Computed values

Mg-doped Σ11 (332)[11̄0] symmetric tilt grain boundary in fcc Cu, 1 solute atom per 1.20 nm² by r²SCAN (remark: not checked against measurements) -> surface segregation energy from a substitutional site in bulk Cu, solute left at its as-cleaved site (negative if bound) -0.70 eV